{"formula": "free-standing (011) slab of polar orthorhombic (Pca21) Hf0.5Zr0.5O2 with 8 cation layers", "case": "polar axis c, Hf and Zr in alternate planes, at -3% biaxial strain, with 1 × (OH⁻ added on the positive face and H⁺ added on the negative face) per 35 Å² cell", "xc": "HSE06 on r2SCAN+rVV10 geometries", "remark": "not checked against measurements; it may have no barrier to the lower form; sensitive to the arrangement of H; only metastable; the k-mesh can miss a band edge", "electron affinity (polarization's positive face) [eV]": 2.85, "electron affinity (polarization's negative face) [eV]": 1.57}
{"formula": "free-standing (101) slab of polar orthorhombic (Pca21) ZrO2 with 12 cation layers", "case": "polar axis c, bare, faces named by its polarization as cut", "xc": "one-shot HSE06 on r2SCAN+rVV10 orbitals and geometries", "remark": "not checked against measurements; the film left that phase as it relaxed, and what it became depends on the search; the k-mesh can miss a band edge", "electron affinity (polarization's positive face) [eV]": 1.38, "electron affinity (polarization's negative face) [eV]": 1.38}